Q: What does r2SCAN + a Boltzmann size-effect model give for LaCu2Si2 [#139] ((101)-oriented single crystal, current direction [010], completely diffuse boundary scattering at the surfaces) (remark: not checked against measurements; its bulk resistivity comes from a calculation that missed its lab check)?
A: The 295 K resistivity of a square nanowire, 5 nm × 5 nm cross-section is 49.0 μΩ-cm, the 295 K resistivity of a square nanowire, 10 nm × 10 nm cross-section is 30.8 μΩ-cm and the 295 K resistivity of a square nanowire, 20 nm × 20 nm cross-section is 21.6 μΩ-cm.

Task: estimate the r2SCAN meta-GGA result for a Ga atom (bonded to 5 O at 1.83 to 2.26 Å) in amorphous indium gallium oxide with an atomic In:Ga ratio of 1:5 (defect-free quenched configuration #6) (remark: such values missed their lab check; a learned potential made the glass).
Answer: nuclear quadrupole coupling constant C_Q of ⁷¹Ga 23.5 MHz and electric field gradient asymmetry parameter 0.57